Calculated properties

Calculations on CuBS2 (I-42d) with an independent-particle absorption spectrum (r2SCAN, shifted to HSE06's gap) yield a limiting solar efficiency of a film 50 nm thick of 0.4 % and a calculated height of the onset of absorption above the band gap of 0.59 eV.
With an independent-particle absorption spectrum (r2SCAN, shifted to HSE06's gap), we obtain for the sodium sulfide Na2S (Pnma) a limiting solar efficiency of a film 50 nm thick of 1.0 % and a calculated height of the onset of absorption above the band gap of 0.08 eV.
Calculations on ordered In0.75Ga0.25N (Cm) with an independent-particle absorption spectrum (r2SCAN, shifted to HSE06's gap) yield a limiting solar efficiency of a film 50 nm thick of 14.7 % and a calculated height of the onset of absorption above the band gap of 0.06 eV.